Al (111) (Fm-3m) on top of InF3 (01-12) (R-3c), fit 2 was studied in r²SCAN+rVV10, where its shortest distance across equals 1.81 Å and its interface dipole equals -0.431 eV.
HoTl (100) (Pm-3m) on top of BeS (110) (F-43m) was studied in r²SCAN+rVV10, where its shortest distance across equals 2.57 Å and its interface dipole equals -0.592 eV.